Q: What does r2SCAN ΔSCF give for the (F_O–Ag_Zn) defect complex in wurtzite zinc oxide (charge 0, atom: Ag with 3 O at 2.23 Å and 1 F at 2.55 Å, part of the defect) (remark: such values missed their lab check, which had only other elements)?
A: The Ag 3d core-level binding energy shift relative to substitutional Ag on the Zn site in charge state -1 is 0.82 eV, the Ag 3d initial-state CLS vs. Ag_Zn (q = -1) is 0.80 eV and the Ag 3d XPS shift due to final-state effects (referenced to silver substituting for zinc in the -1 charge state) is 0.02 eV.

Q: What does PBEsol ΔSCF on r2SCAN geometries give for Ag on Zn's site next to Cl on S's site in zinc-blende ZnS (F-43m) (charge 0, atom: Ag with 3 S at 2.44 Å and 1 Cl at 2.83 Å, part of the defect) (remark: such values missed their lab check, which had only other elements)?
A: The Ag 3d core-level binding energy shift relative to substitutional Ag on the Zn site in charge state -1 is 0.65 eV.